* Cs₅AuBi₂ (R3̄m, #166): r2SCAN + SOC band gap Eg including spin-orbit coupling (r2SCAN) 0.78 eV
* C₁₂H₁₁BrN₂O (P1̄, #2): r2SCAN + SOC band gap Eg including spin-orbit coupling (r2SCAN) 3.26 eV
* AuAsS₄ (P1̄, #2): r2SCAN + SOC band gap Eg including spin-orbit coupling (r2SCAN) 1.24 eV
* C₁₄H₆CuN₇ (C222₁, #20): r2SCAN + SOC band gap Eg including spin-orbit coupling (r2SCAN) 2.14 eV